First-principles data

With DFT-LDA, we obtain for Ga3AlP2NAs in Pm, monoclinic a formation energy referenced to the Pm phases of Ga3AlP3As and Ga3AlN3As of 103.3 meV atom⁻¹.
Calculations on Ta replacing Zn (Ta_Zn) in Cu2ZnGeTe4 in I-42m, tetragonal (substitution level 1/4) with MACE-MPA-0 (machine-learned potential) yield a substitution energy of 1.73 eV.
Calculations on Cu3AgGa4O8 in R-3m with MACE-MPA-0 (machine-learned potential) yield a B0 of 131 GPa.
With hybrid DFT (HSE06), we obtain for As replacing S (As_S) (3-fold site) in LaCuS2 in P2_1/c, monoclinic (substitution level 1/16) a substitution energy of 2.23 eV.